According to r2SCAN, an In atom (bonded to 4 O; to 5 O without the defect; 3.28 Å from the defect) at an O vacancy holding one H (charge -1; as H on metal; the missing O was bonded to 1 In, 1 Ga and 1 Zn; nearest metals Zn at 1.6 Å, Ga at 2.0 Å, In at 2.5 Å, Ga at 3.2 Å and Zn at 3.7 Å) in low-density amorphous InGaZnO4 (4.75 g/cm³) (remark: such values missed their lab check, which had only other elements; a learned potential made the glass; metals trap two of the electrons, and in HSE06 such forms are almost never as stable as charge +1) has a ¹¹⁵In C_Q of -247 MHz and an electric field gradient asymmetry parameter of 0.23.